Simulation summary

In3GaAlAs3Sb2 [Cm, No. 8] / MACE-MPA-0+D3(BJ) (machine-learned potential) / ΔH_f: -0.14 eV atom⁻¹
TaFe4Au [F-43m, No. 216] / GGA-PBEsol / DOS within ~0.4 eV of E_F: 0.796 states/eV per atom / spin polarization near E_F: -16.98 % / max. atomic spin moment m_s: 1.666 Bohr magnetons
Sb4SSe3Te2 [Cm, No. 8], neutral Se-site vacancy (site 3 of 3), 30-atom cell / HSE06+D3 (remark: doubtful: the cells may differ in a second way, such as a distortion that only some of them made, so their differences needn't come from the stated change) / theoretical max. energy gap near E_F: 0.525 eV / theoretical HOMO-LUMO energy gap ΔE_HL: 0.525 eV
Ti2NbB4 (010) [Immm, No. 71], 8.1 Å film / r2SCAN+SOC / DOS within ~0.2 eV of E_F: 0.472 states/eV per atom
Zr2NbCN2 [I4/mmm, No. 139] / r2SCAN-L / DOS within ~0.4 eV of E_F: 0.319 states/eV per atom
Na2CuF4 [P21/c], (010) surface, 13.8 Å film / GGA-PBEsol / magnetic moment per atom: 0.14 Bohr magnetons per atom
Mn2IrSi (110) [F-43m, No. 216], 4.1 Å film / SevenNet-l3i5 (machine-learned potential) / surface formation energy: 1.84 J m-2
CuB2SnO6 [P-1, No. 2] / r²SCAN / a-axis length: 4.659 Å / cell length b: 4.695 Å / c-axis length: 5.507 Å